First-principles data

Crystal; Case; Method; Remark; Result
amorphous SiO2 with 4.1 OH per nm²; "reaction O-H* + Ru(acac)2(CO)2 → O-Ru(acac)(CO)2* + Hacac (Ru(acac)2(CO)2 = bis(acetylacetonato)dicarbonylruthenium) at a full inhibitor layer of acetic acid (bound by AcOH + OH* → C2H3O2* + H2O; 3.4 per nm²), less one molecule per cell,, 1.45 nm² cell, gas at 10 Pa"; transition-state theory on r²SCAN+rVV10; "not checked against measurements; one patch of a glass that a learned potential made; the slab has a lower form; with estimated vibrations"; "Arrhenius activation energy at 250 °C, relative to the adsorbed state 1.33 eV; log10(A / s⁻¹) for the reaction from the adsorbed state at 250 °C 11.3; log10 of the forward rate constant from the adsorbed state (s⁻¹) at 250 °C -1.5; log10 of the reverse rate constant in s⁻¹ at 250 °C 5.9; Arrhenius activation energy for product desorption into the gas phase at 250 °C 1.05 eV; log10 of the prefactor of desorption of the gaseous product in s⁻¹ at 250 °C 18.9"
amorphous Si3N4 film surface with NH2 and NH site densities of 4.3 and 4.3 nm⁻², respectively; "reaction N-H* + HfCp(NMe2)3 → N-Hf(C5H5)(NMe2)2* + HNMe2 (HfCp(NMe2)3 = (cyclopentadienyl)tris(dimethylamido)hafnium) at a full inhibitor layer of CF3COOH (bound by CF3COOH + NH2* → C2O2F3* + NH3; 3.4 per nm²), 1.16 nm² cell, gas at 10 Pa"; transition-state theory on HSE06-D3(BJ)//r²SCAN+rVV10; "not checked against measurements; from a constrained structure, not a true saddle; its edge-sharing tetrahedra may be unusually reactive; one patch of a glass that a learned potential made; the slab has a lower form; with estimated vibrations"; "Arrhenius activation energy at 250 °C, relative to the adsorbed state 2.81 eV; log10 of the forward rate constant from the adsorbed state (s⁻¹) at 250 °C -16.1; log10 of the reactive uptake coefficient at 250 °C -30.5"